Computed values

Compound, Symmetry, System, Method, Remark, Result, measured
tetragonal CrRu2ZnN, "P4/mmm, tetragonal", -, GAM, -, elastic constant C13 80.93 GPa; elastic constant C33 326.4 GPa; elastic constant C44 99.52 GPa; largest spin moment on one atom 2.828 μB; Poisson's ratio (Hill average) 0.230; longitudinal speed of sound in a polycrystal 6.182 km/s, -
hexagonal Mn2CSb, "P63/mmc, hexagonal", -, r²SCAN, -, elastic constant C13 58.57 GPa; elastic constant C33 135.9 GPa; elastic constant C44 9.30 GPa; largest spin moment on one atom 2.668 μB; Poisson's ratio (Hill average) 0.385, -
tetragonal Nb2Mn4GeSi, "P4/mmm, tetragonal", -, PBEsol, -, elastic constant C13 159.2 GPa; elastic constant C33 441.1 GPa; elastic constant C44 82.72 GPa; largest spin moment on one atom 0.389 μB; Poisson's ratio (Hill average) 0.315; longitudinal speed of sound in a polycrystal 6.621 km/s, -
trigonal CsKPb2As2, "P3m1, trigonal", -, PBEsol, -, elastic constant C13 14.35 GPa; elastic constant C33 31.17 GPa; elastic constant C44 13.56 GPa; Poisson's ratio (Hill average) 0.264; longitudinal speed of sound in a polycrystal 2.606 km/s; transverse speed of sound in a polycrystal 1.475 km/s, -
tetragonal magnesium scandium selenide, "I-4, tetragonal", -, optPBE-vdW, -, elastic constant C13 21.18 GPa; elastic constant C33 33.43 GPa; elastic constant C44 13.28 GPa; Poisson's ratio (Hill average) 0.333; longitudinal speed of sound in a polycrystal 3.288 km/s; transverse speed of sound in a polycrystal 1.645 km/s, -
tetragonal BeCdSe2, "I-42d, tetragonal", -, r²SCAN, -, elastic constant C13 51.28 GPa; elastic constant C33 79.49 GPa; elastic constant C44 39.25 GPa; Poisson's ratio (Hill average) 0.301; longitudinal speed of sound in a polycrystal 4.465 km/s; transverse speed of sound in a polycrystal 2.383 km/s, -
tetragonal CuAl3As2Te2, "P-4m2, tetragonal", -, PBEsol, -, elastic constant C13 50.69 GPa; elastic constant C33 91.39 GPa; elastic constant C44 39.64 GPa; Poisson's ratio (Hill average) 0.294; longitudinal speed of sound in a polycrystal 4.806 km/s; transverse speed of sound in a polycrystal 2.595 km/s, -
tetragonal Hf2FePdP2, "P-4m2, tetragonal", -, r²SCAN, -, elastic constant C13 131.7 GPa; elastic constant C33 207.7 GPa; elastic constant C44 74.16 GPa; Poisson's ratio (Hill average) 0.325; longitudinal speed of sound in a polycrystal 5.088 km/s; transverse speed of sound in a polycrystal 2.590 km/s, -
tetragonal Mn2CoAl3, "P4/mmm, tetragonal", -, PBEsol, -, elastic constant C13 119.0 GPa; elastic constant C33 162.6 GPa; elastic constant C44 142.5 GPa; largest spin moment on one atom 2.247 μB; magnetocrystalline anisotropy (positive for an easy axis) 0.108 meV/atom; magnetocrystalline anisotropy per volume (positive for an easy axis) 1.407 MJ/m³, -
tetragonal Ru2RhAl, "P4/mmm, tetragonal", -, optPBE-vdW, -, elastic constant C13 184.9 GPa; elastic constant C33 325.6 GPa; elastic constant C44 126.2 GPa; Poisson's ratio (Hill average) 0.344; longitudinal speed of sound in a polycrystal 5.841 km/s; transverse speed of sound in a polycrystal 2.850 km/s, -
Sr2PtH4, I4/mmm, -, PBEsol, -, elastic constant C13 26.00 GPa; elastic constant C33 88.81 GPa; elastic constant C44 20.05 GPa; Poisson's ratio (Hill average) 0.266; longitudinal speed of sound in a polycrystal 3.622 km/s; transverse speed of sound in a polycrystal 2.045 km/s, -
Sn4TeS7, P3m1, -, LDA, -, elastic constant C13 19.05 GPa; elastic constant C33 29.05 GPa; elastic constant C44 12.23 GPa; Poisson's ratio (Hill average) 0.246, -
trigonal Sr2MgTe3, "P-3m1, trigonal", -, PBEsol, -, elastic constant C13 28.12 GPa; elastic constant C33 65.86 GPa; elastic constant C44 27.58 GPa; Poisson's ratio (Hill average) 0.270; longitudinal speed of sound in a polycrystal 3.716 km/s; transverse speed of sound in a polycrystal 2.085 km/s, -
hexagonal MoRuAl, "P-6m2, hexagonal", -, r²SCAN, -, elastic constant C13 103.5 GPa; elastic constant C33 441.1 GPa; elastic constant C44 47.87 GPa; Poisson's ratio (Hill average) 0.354; longitudinal speed of sound in a polycrystal 6.212 km/s; transverse speed of sound in a polycrystal 2.950 km/s, -
tetragonal BeMg4Te5, "I-4, tetragonal", -, PBEsol, -, elastic constant C13 34.17 GPa; elastic constant C33 54.02 GPa; elastic constant C44 19.87 GPa; Poisson's ratio (Hill average) 0.336; longitudinal speed of sound in a polycrystal 3.870 km/s; transverse speed of sound in a polycrystal 1.921 km/s, -
Lu3Co2Zn, P4/mmm, -, r²SCAN, -, elastic constant C13 53.99 GPa; elastic constant C33 124.9 GPa; elastic constant C44 55.13 GPa; largest spin moment on one atom 1.286 μB; Poisson's ratio (Hill average) 0.243; longitudinal speed of sound in a polycrystal 3.776 km/s, -
1T-titanium(IV) selenide, "P-3m1, trigonal", -, LDA, -, elastic constant C13 22.77 GPa; elastic constant C33 69.71 GPa; elastic constant C44 22.48 GPa; Poisson's ratio (Hill average) 0.233, "C33 39 GPa (trigonal, single crystal, inelastic neutron scattering), C44 14.3 GPa (trigonal, single crystal, inelastic neutron scattering)"
tetragonal Mo2FePt9, "P4/mmm, tetragonal", on the lattice of Cr2FePt9, PBEsol, doubtful, elastic constant C13 262.1 GPa; elastic constant C33 421.6 GPa; elastic constant C44 159.6 GPa; largest spin moment on one atom 3.192 μB; Poisson's ratio (Hill average) 0.329; longitudinal speed of sound in a polycrystal 5.002 km/s, -
trigonal NaLiNb2Se4, "P-3m1, trigonal", -, r²SCAN, -, elastic constant C13 34.68 GPa; elastic constant C33 116.7 GPa; elastic constant C44 42.40 GPa; Poisson's ratio (Hill average) 0.225; longitudinal speed of sound in a polycrystal 4.849 km/s; transverse speed of sound in a polycrystal 2.888 km/s, -
InGa2AlP4, I-4, -, r²SCAN, -, elastic constant C13 61.05 GPa; elastic constant C33 127.6 GPa; elastic constant C44 63.70 GPa; Poisson's ratio (Hill average) 0.253; Vickers hardness (empirical estimate) 7.496 GPa; longitudinal speed of sound in a polycrystal 6.198 km/s, -
tetragonal Co4Cu3, "I4/mmm, tetragonal", on the lattice of Co4Pt3, r²SCAN, -, elastic constant C13 70.86 GPa; elastic constant C33 103.8 GPa; elastic constant C44 77.33 GPa; largest spin moment on one atom 1.991 μB; Poisson's ratio (Hill average) 0.264; longitudinal speed of sound in a polycrystal 4.285 km/s, -
tetragonal Pd8Mn, "I4/mmm, tetragonal", -, PBEsol, -, elastic constant C13 169.6 GPa; elastic constant C33 236.8 GPa; elastic constant C44 96.72 GPa; largest spin moment on one atom 3.884 μB; Poisson's ratio (Hill average) 0.349; longitudinal speed of sound in a polycrystal 4.899 km/s, -
rhombohedral CClN, "R3m, rhombohedral", -, rVV10, -, elastic constant C13 1.58 GPa; elastic constant C33 78.36 GPa; elastic constant C44 2.24 GPa; Poisson's ratio (Hill average) 0.297, -
PbTaNO2, P4/mmm, -, PBEsol, -, elastic constant C13 115.4 GPa; elastic constant C33 400.6 GPa; elastic constant C44 95.56 GPa; Poisson's ratio (Hill average) 0.276; longitudinal speed of sound in a polycrystal 5.796 km/s; transverse speed of sound in a polycrystal 3.224 km/s, -
YInS2, R-3m, -, r²SCAN, -, elastic constant C13 28.02 GPa; elastic constant C33 86.49 GPa; elastic constant C44 21.70 GPa; Poisson's ratio (Hill average) 0.267; longitudinal speed of sound in a polycrystal 4.346 km/s; transverse speed of sound in a polycrystal 2.449 km/s, -
trigonal CaSn2S3, "P-3m1, trigonal", -, WC, -, elastic constant C13 48.07 GPa; elastic constant C33 94.98 GPa; elastic constant C44 51.41 GPa; Poisson's ratio (Hill average) 0.266; longitudinal speed of sound in a polycrystal 5.009 km/s; transverse speed of sound in a polycrystal 2.828 km/s, -
rhombohedral InGaAl5P7, "R3m, rhombohedral", -, PBEsol, -, elastic constant C13 44.97 GPa; elastic constant C33 161.4 GPa; elastic constant C44 38.45 GPa; Poisson's ratio (Hill average) 0.275; Vickers hardness (empirical estimate) 6.638 GPa; longitudinal speed of sound in a polycrystal 6.854 km/s, -
tetragonal Ba5As2OTe, "P4/mmm, tetragonal", -, r²SCAN, -, elastic constant C13 18.14 GPa; elastic constant C33 64.20 GPa; elastic constant C44 16.67 GPa; Poisson's ratio (Hill average) 0.255; longitudinal speed of sound in a polycrystal 3.617 km/s; transverse speed of sound in a polycrystal 2.073 km/s, -
rhombohedral CdTiCl6, "R-3, rhombohedral", -, PBEsol, -, elastic constant C13 18.69 GPa; elastic constant C33 57.17 GPa; elastic constant C44 18.74 GPa; median energy of the optical transitions 4.601 eV; Poisson's ratio (Hill average) 0.243; longitudinal speed of sound in a polycrystal 3.785 km/s, -
rhombohedral MgZn3SeTe3, "R3m, rhombohedral", -, PBEsol, -, elastic constant C13 29.48 GPa; elastic constant C33 85.69 GPa; elastic constant C44 17.19 GPa; Poisson's ratio (Hill average) 0.314; longitudinal speed of sound in a polycrystal 3.888 km/s; transverse speed of sound in a polycrystal 2.023 km/s, -
hexagonal NaTaO2, "P63/mmc, hexagonal", -, PBEsol, -, elastic constant C13 58.50 GPa; elastic constant C33 260.5 GPa; elastic constant C44 80.79 GPa; Poisson's ratio (Hill average) 0.220; longitudinal speed of sound in a polycrystal 5.926 km/s; transverse speed of sound in a polycrystal 3.549 km/s, -
tetragonal ditantalum silicide, "I4/mmm, tetragonal", -, HSE06, -, elastic constant C13 122.8 GPa; elastic constant C33 459.9 GPa; elastic constant C44 85.12 GPa; Poisson's ratio (Hill average) 0.287; longitudinal speed of sound in a polycrystal 5.167 km/s; transverse speed of sound in a polycrystal 2.822 km/s, -